First-principles data

Within HSE06 on r2SCAN geometries, an O atom (bonded to 2 In and 1 Zn at 1.95 to 2.06 Å) in amorphous InGaZnO4 of low density (4.75 g/cm³) (defect-free, quenched sample 3) (remark: such values missed their lab check; a learned potential made the glass) is found to have a quadrupole coupling C_Q of ¹⁷O of 5.63 MHz.